Computed values

Crystal; Space group; Case; Theory; Remark; Result
SiH2Cl2(ads) → SiH2Cl(ads) + Cl(ads) over Cp-precovered (1.9 per nm²) Co/Si-terminated CoSi(100); -; supercell area of 1.56 nm²; optB88-vdW//rev-vdW-DF2; "the same calculation in rev-vdW-DF2 missed its lab check on clean surfaces' barriers; the barrier may be too high, as the path starts above the reactants' lowest state; the clean surface's value is doubtful; the clean surface's cell may differ in width"; transition-state destabilisation relative to the clean surface, both energies referenced to the gas (positive = less stable) -0.16 eV
surface step NiCl2* + Si* → NiCl* + SiCl* on the (111) face of nickel; -; -; RPBE//rev-vdW-DF2; "the saddle is only one stage's, and another may be higher; a lower minimum lies just before the saddle; DFT didn't follow the whole path"; Ea relative to separately adsorbed reactants 0.07 eV
θ-Al2O3; C2/m; Mg on Al's site next to interstitial H, charge -1, spin 1/2, on the Al site with 6 O at a mean 1.93 Å, about C1 symmetry, nucleus: O with 3 Al at 1.78 to 1.87 Å, 2.25 Å from the atom with the most spin; DFT-HSE06; this charge is never the stable one; Np↑ − Np↓ in the atom's PAW sphere 0.030 electrons
near-interface Ga dangling bond backed by three N, SiO2 on the polar faces of GaN; -; 0.7 Å into the GaN from interface 1, the Ga face, (0001), of GaN against SiO2, total charge 0, reaction: among the atoms of Ga-H + HF, a step that breaks Ga-O and F-H and forms Ga-F and H-H; RPBE; "one path at one site in one model; the H2 is bound to the site; an end point may not be fully relaxed; the path dips below its end; not checked against measurements"; final-state energy EFS measured from the neutral passivated site and gas-phase HF at infinite separation -0.23 eV
beta-Ga2O3; C2/m, #12; defect pair of interstitial O and Zr at the Ga position, charge 0, spin 1/2, on the Ga site with 6 O at a mean 2.00 Å, about C1 symmetry, nucleus: O with 1 Ga at 2.00 Å, 2 O at 2.05 to 2.19 Å and 1 Zr at 2.08 Å, part of the defect and with the most spin; r2SCAN on HSE06 geometries; "this charge is never the stable one; in a test radical the isotropic part was over 25% off the all-electron value"; "a_iso(¹⁷O) -74.6 MHz; electron–nuclear dipolar coupling constant T for ¹⁷O (A∥ = A_iso + 2T) -101 MHz"
low quartz (SiO2); -; defect pair of Sn at the Si position and S at the O position, charge +1, spin 1/2, about C1 symmetry, nucleus: O with 2 Si at 1.62 to 1.63 Å, 3.02 Å from the atom with the most spin; DFT-HSE06; -; "¹⁷O HFC principal value Aii (lowest in magnitude) -10.3 MHz; principal component of A(¹⁷O) with the second-largest magnitude -10.4 MHz; ¹⁷O HFC principal value Aii (greatest in magnitude) -26.0 MHz; core spin-polarisation contribution to A_iso(¹⁷O) 3.95 MHz"
clean W(110); -; "band of the C-C stretch of CH bonded to two C and W (the 2nd highest in wavenumber of 3 such; one mode per cell) at the reacting site after the step aniline → NHPh* + H* (aniline dissociates at a bond to H), 1.1 nm² surface cell"; rev-vdW-DF2; "such values missed their lab check in r2SCAN+rVV10; the product may have lower forms"; ω_harm 1274 cm-1
amorphous In-Ga-Zn-O (In:Ga:Zn = 1:2:1); -; In atom (bonded to 6 O at 2.15 to 2.30 Å), no defects, quench #6; LAK on r2SCAN geometries; "such values missed their lab check, which had only other elements; a learned potential made the glass"; ¹¹⁵In quadrupolar coupling constant C_Q 196 MHz
CH2F2(a) → CHF2(a) + H(a) on the Rh(100) facet; -; -; rev-vdW-DF2; -; "d(C–H) at the transition state for the bond being cleaved 1.39 angstrom; TS imaginary mode frequency with a frozen slab (absolute value) 620 cm-1; q_ads(TS), net Bader charge -0.10 e; ZPVE correction to the forward barrier height -0.16 eV"
zircon-type HfSiO4; -; defect pair of Y at the Hf position and P at the Si position, charge +1, spin 1/2, about Cs symmetry, nucleus: O with 1 Si at 1.60 Å and 2 Hf at 2.13 to 2.29 Å, 2.67 Å from the atom with the most spin, mean of 2 alike; DFT-HSE06; -; "¹⁷O HFC principal value Aii (lowest in magnitude) 6.71 MHz; principal component of A(¹⁷O) with the second-largest magnitude 6.96 MHz; ¹⁷O HFC principal value Aii (greatest in magnitude) -22.9 MHz; core spin-polarisation contribution to A_iso(¹⁷O) 8.14 MHz"
SiH3N(CH3)2 on Si-terminated NbSi2(10-12) with a preadsorbed CH3 density of 7.8 × 10¹⁴ cm⁻²; -; supercell area of 1.53 nm²; rev-vdW-DF2; "this method missed its lab check on clean surfaces; the surface itself rearranges; may include a further rebuilding of the surface"; adsorption energy ΔE_ads (exothermic negative) -0.36 eV
Ta2AlC; P6_3/mmc, #194; vacancy-assisted Ca migration, starting from an Ca_Al–V_Al pair, whose minimum-energy arrangement puts Ca on the Ta sublattice; DFT-r2SCAN; "this method missed its lab check; an upper bound; diffusion in real samples may be far faster"; activation energy of diffusion with equilibrium vacancies, referenced to bulk Al 3.79 eV
bare wz-ZnO(10-10); -; recoil ejection of Zn from the surface, single trajectory, Zn bonded to 3 O atoms of the slab and 0.34 Å lower than the highest atom, given 9.847 eV of kinetic energy along the outward normal, 1.34 nm² supercell, T = 0 K; r2SCAN molecular dynamics; -; "max. Zn restoring force 4.26 eV/Å; vertical rise Δz of Zn at maximum force 1.50 angstrom; θ_exit (from the surface normal, as the Zn comes clear) 56 degrees; surface-parallel component of the Zn kinetic energy at escape 0.76 eV; E_kin of the slab at the instant the ejected Zn clears the surface 1.34 eV; greatest atomic displacement in the substrate at the instant the recoiling Zn escapes 0.56 angstrom"
bixbyite In2O3; Ia-3; Br on O's site, charge +2, spin 1/2, about C1 symmetry, nucleus: In with 6 O at 2.11 to 2.27 Å, 2.27 Å from the atom with the most spin; DFT-HSE06; -; "quadrupolar coupling constant CQ of ¹¹⁵In 158 MHz; quadrupolar asymmetry parameter ηQ 0.67; N↑ − N↓ in the atom's Voronoi cell -0.006 electrons; Ns↑ − Ns↓ in the atom's PAW sphere -0.003 electrons; Np↑ − Np↓ in the atom's PAW sphere -0.004 electrons"
Fe_3 cluster on 1L-MoSe2; -; lowest-energy non-flat-lying structure; r2SCAN+rVV10; -; "shortest Fe-Fe internuclear distance in the cluster 2.24 angstrom; distance to the nearest surface Se atom 2.29 angstrom; sum of the Bader charges of the cluster atoms 0.79 e; sum of the Hirshfeld spin moments of the cluster atoms 8.6 Bohr magnetons; metal–support adhesion energy of the whole cluster, with the free cluster held in its adsorbed shape (positive if bound) 2.33 eV"
gas-phase reaction NbF5(NCMe) → NbF5 + MeCN; -; NCMe: acetonitrile; a collision-limit estimate on ωB97M-V//PBE0-D3(BJ); not checked against measurements; "upper-limit estimate of log10(k∞ / s⁻¹) at T = 200 °C 8.2; upper-limit estimate of log10(k∞ / s⁻¹) at T = 300 °C 9.7; upper-limit estimate of log10(k∞ / s⁻¹) at T = 400 °C 10.8"